First-principles data

| Crystal | Symmetry | System | Functional | Remark | Result | measured |
|---|---|---|---|---|---|---|
| trigonal ThCs2I6 | P-3m1, No. 164 | Br on the I site, 1 in 18 | r2SCAN+rVV10+SOC | - | calculated widest DOS gap near the Fermi level E<sub>F</sub> 3.426 eV; calculated ε(lowest unoccupied) − ε(highest occupied) 3.426 eV | - |
| K<sub>6</sub>Cd<sub>6</sub>OCl<sub>17</sub> | C2 | - | r2SCAN meta-GGA | doubtful | calculated widest DOS gap near the Fermi level E<sub>F</sub> 1.577 eV | - |
| CeRu4P12 | Im-3 | neutral P-on-Ru antisite, 34-atom cell | B3LYP | doubtful: the moment doesn't fit the electron count, so bands are partly filled on this k-mesh | calculated widest DOS gap near the Fermi level E<sub>F</sub> 0.368 eV; calculated ε(lowest unoccupied) − ε(highest occupied) 0.000 eV; total spin moment per cell 1.5 Bohr magnetons; max. atomic spin moment m<sub>s</sub> 0.958 Bohr magnetons | undoped CeRu4P12 (filled skutterudite, Im-3): optical gap = 0.2 eV (optical) |
| Ag<sub>2</sub>CuPSe<sub>4</sub> | I-4 | Si substituting for P (SiP), 1 of 5 replaced | HSE06 hybrid DFT | doubtful: the k-mesh, or the interpolation on it, may be too coarse | calculated widest DOS gap near the Fermi level E<sub>F</sub> 1.265 eV | - |